Calculated properties

An O atom (bonded to 2 Ga and 1 Zn; 2.78 Å from the defect) at an O vacancy (charge +2; the missing O was bonded to 1 Ga and 2 Zn; nearest metals Zn at 2.0 Å, Zn at 2.0 Å, Ga at 2.6 Å, Ga at 2.9 Å and In at 3.7 Å) in amorphous form of InGaZnO4 was studied in r²SCAN (remark: such values missed their lab check; a learned potential made the glass; includes a lasting rearrangement of the glass), where its C_Q(¹⁷O) equals 4.53 MHz and its electric field gradient asymmetry parameter equals 0.79.